Computed values

transition-state theory with Eckart tunneling on ωB97M-V//ωB97X-D3(BJ) predicts that the gas-phase ligand exchange Rh(hfac)(CO)2 + AlCl3 → RhCl(CO)2 + Al(hfac)Cl2 (hfac: hexafluoroacetylacetonate) (remark: not checked against measurements; in ωB97M-V at 300 °C it's limited by collisions, so only an upper bound; overstated, as the saddle lies below the reactants; the pair may be trapped as a complex) has a log10 of the fraction of collisions leading to reaction at 100 °C (high-pressure limit) of 0.0, a log10 of the fraction of collisions leading to reaction at 200 °C (high-pressure limit) of 0.0, a log10 of the fraction of collisions leading to reaction at 300 °C (high-pressure limit) of -0.1 and a log10 of the fraction of collisions leading to reaction at 400 °C (high-pressure limit) of -0.5.

transition-state theory with Eckart tunneling on ωB97M-V//ωB97X-D3(BJ) (ωB97X-V for some structures) predicts that gas-phase silyl group transfer between WOF4 and SiHCl3 producing WO(SiCl3)F3 and HF (remark: not checked against measurements) has a log10 of the fraction of collisions leading to reaction at 100 °C (high-pressure limit) of -34.2, a log10 of the fraction of collisions leading to reaction at 200 °C (high-pressure limit) of -28.1, a log10 of the fraction of collisions leading to reaction at 300 °C (high-pressure limit) of -24.1 and a log10 of the fraction of collisions leading to reaction at 400 °C (high-pressure limit) of -21.3.

transition-state theory with Eckart tunneling on ωB97M-V//ωB97X-D3(BJ) predicts that Ru(CO)3 + N2O → RuO(CO)3 + N2 (O transfer, gas phase) (remark: this method missed its lab check on rates; spin-contaminated; overstated, as the saddle lies below the reactants; a far lower saddle may exist) has a log10 of the fraction of collisions leading to reaction at 100 °C (high-pressure limit) of -3.6, a log10 of the fraction of collisions leading to reaction at 200 °C (high-pressure limit) of -3.8, a log10 of the fraction of collisions leading to reaction at 300 °C (high-pressure limit) of -3.9 and a log10 of the fraction of collisions leading to reaction at 400 °C (high-pressure limit) of -3.9.

transition-state theory with Eckart tunneling on ωB97M-V//ωB97X-D3(BJ) gives the insertion channel of the gas-phase GeH2 + SiCl4 reaction leading to GeH2ClSiCl3 (remark: this method missed its lab check on rates; may be far slower at low pressure) a log10 of the fraction of collisions leading to reaction at 100 °C (high-pressure limit) of -6.3, a log10 of the fraction of collisions leading to reaction at 200 °C (high-pressure limit) of -5.9, a log10 of the fraction of collisions leading to reaction at 300 °C (high-pressure limit) of -5.6 and a log10 of the fraction of collisions leading to reaction at 400 °C (high-pressure limit) of -5.3.